DFT results

## Si at the Σ5 (310)[001] symmetric tilt grain boundary in fcc Rh, substituting for Rh, 4.38 solute atoms per nm²
r²SCAN results
minimum Si-Rh distance: 2.32 Å
q_Bader(Si solute): 1.06 e
solute-induced expansion normal to the boundary (relative to the clean boundary): -0.19 Å